Calculated properties

crystal	system	theory	remark	segregation energy relative to the equivalent site in bulk NiAl (negative if bound), most stable site [eV]
substitutional Zn on the Ni site at the Σ5(310)[001] symmetric tilt grain boundary of CsCl-type NiAl	number of solute atoms per unit GB area = 1.29 nm⁻²	RPBE	not checked against measurements	-0.62